Computed values

At the HSE level, Ta4CO (space group C2/m) (on the lattice of Ta4CN) shows a theoretical VBM–CBM gap of 0.0 eV. According to HSE, TlLi$_{2}$AsO$_{4}$ (space group I-42m, #121) has a theoretical VBM–CBM gap of 4.0 eV. At the HSE level, YRhAgZn (space group F-43m) shows a theoretical VBM–CBM gap of 0.0 eV. At the HSE level, SrO2 (space group Immm) (-2% uniaxial strain along [100]) shows a theoretical VBM–CBM gap of 4.2 eV. At the HSE03 level, GaAl$_{3}$P$_{2}$Bi$_{2}$ (space group R3m, #160) ((0001)-plane biaxial strain: -1.5%) shows a theoretical VBM–CBM gap of 0.0 eV. According to vdW-DF2, V$_{2}$MoS$_{4}$Se$_{2}$ (space group P-3m1, #164) has a theoretical VBM–CBM gap of 0.0 eV. At the HSE06+D3(BJ) level, CH2N4 (space group P1) (at 4 GPa) shows a theoretical VBM–CBM gap of 6.4 eV. According to PBEsol+D3, CdLiSb (space group P6$_{3}$mc, #186) (remark: doubtful: the gap is so narrow that the bands may be crossed or inverted) has a theoretical VBM–CBM gap of 0.0 eV. According to r²SCAN, Sc2B3N5 (space group Imm2) has a theoretical VBM–CBM gap of 0.0 eV. At the GFN1-xTB (tight binding) level, MoSe8TiW2 (space group Pmm2) (sheared by +2.25% between the [010] and [100] axes) (remark: doubtful: it relaxed to a cell whose proportions differ from the given one's by over 8%) shows a theoretical VBM–CBM gap of 0.0 eV. At the HSE12 level, zinc oxide (space group F-43m, #216) ([001]–[110] shear strain: +2.25%) shows a theoretical VBM–CBM gap of 2.9 eV. In experiments on unstrained ZnO (zinc blende, F-43m), the band gap is 3.27 eV. At the RS-DDH level, HfGa$_{2}$MgO$_{6}$ (space group R3, #146) shows a theoretical VBM–CBM gap of 6.2 eV.